Calculated properties

## AgRhMg₆(100) slab (I4/mmm, #139), 4.6-Å-thick slab
r²SCAN results
density of states within about 0.2 eV of the Fermi energy: 0.656 states/eV per atom

## Sn₅Ge₆C (Cm, #8), neutral native C interstitial, pure-element reservoirs, 36-atom supercell
HSE results
remark: doubtful: it includes the strain energy of another functional's geometry
E_form: 1.29 eV

## RuTaTi₄(010) slab (C2/m, #12), 8.9-Å-thick slab
HSE results
computed band gap: 0.00 eV

## NbTiCAs(11-20) slab (P-3m1, #164), 4.9-Å-thick slab
PET-MAD-S 1.6 (machine-learned potential) results
surface energy γ: 2.39 J/m²

## SnY₂C(10-10) slab (P6₃/mmc, #194), 12.4-Å-thick slab
GGA-PBEsol results
remark: doubtful
density of states within about 0.2 eV of the Fermi energy: 0.520 states/eV per atom

## SnNi₃(100) slab (I4/mmm, #139), 7.5-Å-thick slab
LDA results
workfunction: 4.84 eV

## MgCaGe(001) slab (Pnma, #62), 4.1-Å-thick slab
r²SCAN results
surface energy γ: 0.76 J/m²

## zinc blende indium(III) antimonide, In-site Li, on 1 of 16 sublattice sites
GGA-PBEsol results
computed energy gap between occupied and unoccupied states: 0.000 eV

## In3GaTe3S (Cm), neutral S-on-In antisite (4-fold site), 32-atom cell
HSE results
computed largest gap near E_F: 0.438 eV
computed energy gap between occupied and unoccupied states: 0.000 eV

## Zn₄AuCa₅ (P4/mmm, #123), neutral Ca vacancy (site 2 of 3), 40-atom simulation cell
r²SCAN+SOC results
density of states within about 0.4 eV of the Fermi energy: 0.647 states/eV per atom

## GaIn₂Zr(100) slab (I4/mmm, #139), 4.1-Å-thick slab
mTASK results
remark: doubtful
density of states within about 0.2 eV of the Fermi energy: 0.711 states/eV per atom

## Au3In2Bi2 (C2/m), (110) surface, 8.1 Å film
GGA-PBEsol results
density of states within about 0.2 eV of the Fermi energy: 0.495 states/eV per atom

## Ta₂Si (ditantalum silicide) (I4/mcm, #140), Si-site Rh, on 1 of 8 sublattice sites
r²SCAN results
energy of substitution: 0.70 eV

## Sc₇Cl₁₂ (R-3, #148), Sc-site Zr (6-fold site), on 1 of 14 sublattice sites
SevenNet-l3i5 (machine-learned potential) results
energy of substitution: 1.29 eV

## AlCo₂W(110) slab (P4/mmm, #123), 5.7-Å-thick slab
EAM (force field) results
surface energy γ: 1.94 J/m²

## TiKF₂Cl₂ (P4/mmm, #123), K-site Sr, on 1 of 4 sublattice sites
vdW-DF-C09 results
density of states within about 0.4 eV of the Fermi energy: 0.386 states/eV per atom
spin polarization near E_F: 98.98 %
total magnetization of the cell: 4.998 μ_B
largest single-site spin moment (m_max): 1.132 μ_B

## AuPt₂Ru(11-20) slab (R-3m, #166), 4.1-Å-thick slab
r²SCAN results
mean nearest-neighbour distance: 2.629 Å
separation of the film's two opposite outermost atomic planes: 2.945 Å
shortest interatomic contact: 2.318 Å

## RhRb₃H₆(110) slab (Fm-3m, #225), 9.1-Å-thick slab
HSE results
surface energy γ: 0.36 J/m²

## Pd₃Y₃Si₂Ge (P-62m, #189)
r²SCAN results
ΔH_f: -0.99 eV/atom

## ZnSnPSb (I212121)
r²SCAN+rVV10 results
computed energy gap between occupied and unoccupied states: 0.166 eV

## beta-copper tetraborate, B-site Ge (site 2 of 2), on 1 of 16 sublattice sites
SOGGA results
total magnetization of the cell: 3 μ_B
largest single-site spin moment (m_max): 0.533 μ_B

## TiHf₂S₆, neutral S-on-Hf antisite defect in a sheet, pure-element reservoirs, 36-atom supercell
mBEEF results
remark: doubtful: it includes the strain energy of another functional's geometry
E_form: 6.82 eV

## CuO (copper(II) oxide) (P4/nmm, #129)
r²SCAN+D3(BJ) results
density: 5.817 g/cc
mean nearest-neighbour distance: 1.928 Å
mean interatomic distance between copper and its 4 nearest neighbouring atoms: 1.928 Å
observed: CuO (C2/c): density = 6.515 g/cm³ (single crystal, X-ray density, X-ray diffraction)

## Nb₂ScO₆(010) slab (P2₁/c, #14), 7.1-Å-thick slab
r²SCAN results
workfunction: 4.26 eV

## Mg6InBi5 (P-1), (010) surface, 13.1 Å film
HSE results
remark: doubtful: it includes the strain energy of another functional's geometry
surface energy γ: 0.37 J/m²

## AlBa₂Te₄ (P2₁/m, #11), Te-site Br (site 1 of 3), on 1 of 16 sublattice sites
GGA-PBEsol results
remark: doubtful
density of states within about 0.4 eV of the Fermi energy: 0.115 states/eV per atom

## Ir₉ZrHf₂ (P4/mmm, #123)
GGA-PBEsol results
ΔH_f: -0.76 eV/atom

## ZnAuCa₄ (P4/mmm, #123)
r²SCAN results
atomic volume: 29.9 Å³/atom

## zinc blende indium(III) phosphide
optB86b-vdW results
computed largest gap near E_F: 0.501 eV
computed energy gap between occupied and unoccupied states: 0.501 eV
observed: band gap = 1.35 eV (sphalerite, at Γ)

## CdAt₃ (C2, #5), At-site I (site 1 of 4), on 1 of 24 sublattice sites
r²SCAN results
cell length a: 13.20 Å
b-axis lattice constant: 7.094 Å
unit-cell edge length c: 9.454 Å
average distance from the dopant site to its 2 nearest neighbors: 2.827 Å
volume change per atom: -0.264 %

## Ru2Co3Ni2 (Cm)
PBEsol+DMFT results
largest lasting magnetic moment of any d shell in the paramagnetic regime: 0.687 μ_B
largest equal-time local magnetic moment of any d shell: 1.594 μ_B
quasiparticle mass enhancement factor m*/m_b: 1.780

## FeCr₃Mo₂ (R-3m, #166)
r²SCAN results
density of states within about 0.4 eV of the Fermi energy: 1.270 states/eV per atom